DFT results

Compound & Space group & Theory & Result \\
\hline
HfTi2B4 & Immm & PBEsol+DMFT & long-time d-shell moment in the paramagnet (maximum over sites) 0.078 Bohr magnetons; largest instantaneous d-shell magnetic moment 1.568 Bohr magnetons; quasiparticle mass enhancement factor m*/mb 1.102 \\
ScMnAl & Imma & PBEsol & N(E) within ~0.2 eV of EF 0.938 states/eV per atom; maximum local spin moment 1.801 Bohr magnetons \\